r²SCAN run on ErVO4 (space group I41/amd) finished: maximum site-projected spin moment = 2.946 Bohr magnetons
PBEsol run on tetragonal ordered BeSe0.5S0.5 (space group P-4m2) finished: theoretical band gap = 2.30 eV
PBE run on In2AlP2As (space group Imm2) finished: theoretical band gap = 0.87 eV
WC run on monoclinic WMo6 (110) surface (space group C2/m), 8.7 Å thick (remark: doubtful: it includes the strain energy of another functional's geometry) finished: γ_surf = 3.33 J/m2
PBE run on hexagonal Li3As (space group P6/mmm), V_As^0, 32-atom simulation cell (remark: doubtful: the moment doesn't fit the electron count, so bands are partly filled on this k-mesh) finished: total spin moment ms of the cell = 0.888 Bohr magnetons, maximum site-projected spin moment = 0.012 Bohr magnetons
PBE+D3(BJ) run on monoclinic ordered AlP0.75As0.25 (010) surface (space group Cm), 7.8 Å thick finished: ionization energy = 5.67 eV
PBE run on HfTi2VO8 (space group Cm) finished: maximum site-projected spin moment = 0.946 Bohr magnetons, excess enthalpy over a mechanical mixture of Cm Ti3VO8 and Cm Hf3VO8 = 15.20 meV atom⁻¹
PBE run on orthorhombic Al3PAsSb (010) surface (space group Imm2), 6.2 Å thick finished: ⟨dNN⟩ = 2.463 Å, slab thickness between the outermost nuclei = 4.921 Å, shortest interatomic distance = 2.374 Å